* oxygen vacancy in amorphous indium–magnesium oxide (In:Mg atomic ratio 5:1): HSE06 (relaxed in HSE06) (remark: a learned potential made the glass; not checked against measurements) standard deviation over sites of the lowest single-hop vacancy migration barrier, charge +2 0.29 eV
* substitutional Sn at the Si site 5.0 Å below the Ni/Si-terminated NiSi(010) surface, unit cell with b < a < c: rev-vdW-DF2 Sn height above the topmost atoms of the clean surface -4.89 angstrom, off-site displacement of Sn 0.13 angstrom, nearest-neighbor Sn–Ni distance 2.46 angstrom, nearest-neighbor Sn–Si distance 2.80 angstrom, partial charge on Sn from Bader analysis 0.55 e, largest host-lattice atomic displacement u$_{max}$ 0.28 angstrom
* amorphous In-Zn mixed oxide with a molar In-to-Zn ratio of 1:2, In atom (bonded to 6 O; 3.71 Å from the defect) at interstitial H (charge -1; as H on metal; nearest metals Zn at 1.6 Å, Zn at 1.7 Å, In at 2.8 Å, Zn at 2.8 Å and Zn at 3.3 Å): DFT (r2SCAN) (remark: not checked against measurements; a learned potential made the glass; usually not the lowest form at this charge; without the cell's charged background, about 0.2 eV higher per unit of positive charge; with the core hole its sign may differ) initial-state ΔBE(In 1s) vs. the In mean in the defect-free film -0.16 eV, In 1s BE shift (initial state only, same atom, defective minus pristine) -0.03 eV
* amorphous Ga-Zn mixed oxide with a molar Ga-to-Zn ratio of 1:5, O atom (bonded to 1 Ga and 3 Zn; to 1 Ga and 2 Zn without the defect; 2.59 Å from the defect) at an O vacancy holding two H (charge +2; as one H on metal and a hydroxyl; the missing O was bonded to 1 Ga and 3 Zn; nearest metals Ga at 1.7 Å, Zn at 2.1 Å, Zn at 2.1 Å, Zn at 2.3 Å and Zn at 3.4 Å): HSE06 on r²SCAN geometries (remark: such values missed their lab check; a learned potential made the glass) electric quadrupole coupling constant C_Q of the O-17 nucleus -1.50 MHz
* hydrogen interstitial (H_i) in amorphous Sn-Zn oxide with Sn:Zn = 1:1, averaged over samples: r²SCAN + transition-state theory (remark: a learned potential made the glass; the activation energy is too high, to judge by measurements on In-Ga-Zn oxides) log10 of the defect diffusion coefficient in cm²/s for charge state +1 at 100 °C -17.0, log10 of the defect diffusion coefficient in cm²/s for charge state +1 at 200 °C -13.8, log10 of the defect diffusion coefficient in cm²/s for charge state +1 at 300 °C -11.7, log10 of the defect diffusion coefficient in cm²/s for charge state +1 at 400 °C -10.3
* amorphous indium gallium zinc oxide with an atomic ratio of In:Ga:Zn = 1:1:4, O atom (bonded to 3 In and 2 Zn; to 2 In and 2 Zn without the defect; 2.57 Å from the defect) at an O vacancy holding one H (charge -1; as H on metal; the missing O was bonded to 1 In and 2 Zn; nearest metals Zn at 1.6 Å, Zn at 1.8 Å, In at 1.8 Å, Zn at 2.8 Å and In at 2.9 Å): DFT (r2SCAN) (remark: such values missed their lab check; a learned potential made the glass; metals trap two of the electrons, and in HSE06 such forms are almost never as stable as charge +1) electric quadrupole coupling constant C_Q of the O-17 nucleus 1.55 MHz, quadrupolar asymmetry 0.78
* amorphous In-Ga-Zn oxide (In:Ga:Zn = 1:1:2), O atom (bonded to 2 Ga and 1 Zn; 3.19 Å from the defect) at an O vacancy holding one H (charge +1; as H on metal; the missing O was bonded to 2 Ga and 1 Zn; nearest metals Ga at 1.7 Å, Zn at 2.1 Å, Ga at 2.4 Å, Zn at 3.5 Å and Zn at 3.6 Å): HSE06 on r²SCAN geometries (remark: such values missed their lab check; a learned potential made the glass) electric quadrupole coupling constant C_Q of the O-17 nucleus 5.66 MHz
* H$_2$O* + F* → HF* + OH* over Ir(211) at an F precoverage of 12.8 per nm², periodic surface cell of 1.09 square nanometres: RPBE//rev-vdW-DF2 (remark: the layer rearranges into a higher form than its reference, and a lower one may exist; the top lies below the separated reactants or products) activation barrier with respect to the separately adsorbed reactants 1.03 eV
* MgZnO2 (Pmc21) with Mo on 3.12% of the Zn sites (6.6×10²⁰ cm⁻³), ordered alloy, periodic array of neutral dopants, at the undoped r2SCAN lattice, site symmetry 1, no spin-orbit coupling: LAK on r²SCAN geometries (remark: the same calculation in HSE06 missed its lab check; another form is close in energy, and other methods may prefer it) theoretical E$_g$(charged) − E$_g$(neutral) for the undoped host with as many extra electrons in jellium -0.004 eV, shift of the absorption edge to higher energy in the dopant-free host with the same number of extra electrons in jellium 0.742 eV, optical effective mass for the same electron doping modelled by a uniform neutralising background instead of dopants 0.440 m_0, unscreened plasma energy E$_p$ of the undoped host with an equal conduction-electron density on a uniform positive background 1.44 eV
* α-cristobalite SiO2(101) with 4.9 single silanols per nm², reaction O-SiH2(SiH3)* + NH3 → O-SiH2(NH2)* + SiH4 (co-reactant's ligand exchange; following O-H* + Si3H8 → O-SiH2(SiH3)* + SiH4; the grafted Si is bonded to one O of the surface), 1.63 nm² cell: r²SCAN+rVV10 ε$_{HOMO}$ of the starting slab relative to the vacuum level -7.14 eV, position of the initial slab's lowest empty electronic state relative to E$_{vac}$ -1.45 eV, outward dipole change Δμ per cell (TS − initial surface) 0.03 e Å
* AlAs$_8$Ga$_7$ [F$\bar{4}$3m], palladium substitutional on aluminum (PdAl), ordered alloy: r²SCAN with HSE06 band edges (remark: spin-orbit coupling matters here, and is left out; less sure for a partly filled d or f shell) (-/0) defect level above the top of the valence band 0.70 eV, (-/0) defect level below the bottom of the conduction band 0.79 eV
* wurtzite gallium nitride [P6$_3$mc], cadmium-fluorine pair (Cd$_\text{Ga}$–F$_\text{i}$), charge -1, spin 1/2, about C1 symmetry, nucleus: Ga with 4 N at 1.93 to 1.95 Å, 4.54 Å from the atom with the most spin: hybrid DFT (HSE06) C$_Q$(⁶⁹Ga) -5.24 MHz, η$_{EFG}$ 0.03, Voronoi spin population of the atom 0.006 electrons, N$_s$↑ − N$_s$↓ in the atom's PAW sphere 0.001 electrons, local p-channel spin population (PAW-sphere projection) 0.006 electrons, d contribution to the site's PAW-sphere spin magnetisation 0.002 electrons
* bare monoclinic ZrO2(-111), band of the rock of CH3 bonded to Si (the higher in wavenumber of 2 such; 3 modes per cell) at the reacting site after the step SiMe3(NMe2) → SiMe3* + NMe2*, 1.3 nm² cell: rev-vdW-DF2 (remark: not checked against measurements; the product may have lower forms) out-of-plane IR intensity per cell 19 km/mol
* F-terminated m-HfO$_2$($\bar{1}$11) (18.3 F nm⁻²), reaction Hf* + 4 F* + NMe3(g) → Hf vacancy + HfF4(NMe3)(g) at a top Hf atom (originally bonded to 6 F; already out on the surface, 6.3 Å from its lattice site), restructured surface, 1.31 nm² supercell: r²SCAN+rVV10 (remark: not checked against measurements; the surface has many rebuilt forms, and lower ones may exist; the surface is metastable, as it has a lower form) ΔE$_{overall}$ per atom removed 1.29 eV
* baddeleyite-type hafnia, aluminum-tantalum pair (AlHf–TaHf), charge +1, spin 1/2, about C1 symmetry, nucleus: O with 3 Hf at 2.03 to 2.16 Å, 2.76 Å from the atom with the most spin: PBEsol on HSE06 geometries (remark: a lower, rearranged state exists) a$_{iso}$(¹⁷O) -6.13 MHz, anisotropic ¹⁷O hyperfine coupling constant b (A∥ = a + 2b) -10.8 MHz, ¹⁷O quadrupole coupling constant 1.06 MHz, Voronoi spin population of the atom 0.068 electrons
* β-silicon nitride, carbon-hafnium pair (CSi–HfSi), charge 0, atom: N with 1 C at 1.35 Å, 1 Si at 1.72 Å and 1 Hf at 2.04 Å, 1.3 Å from the defect: r²SCAN ΔSCF (remark: such values missed their lab check) N 1s BE shift referenced to the same crystallographic site in the pristine host 0.25 eV, N 1s BE shift referenced to the mean over N sites in the pristine host -0.05 eV, initial-state term of ΔE$_B$(N 1s) (defective minus perfect crystal, same site) 0.34 eV, core-hole screening component of the nitrogen 1s XPS chemical shift vs. the same crystallographic site in the defect-free crystal -0.09 eV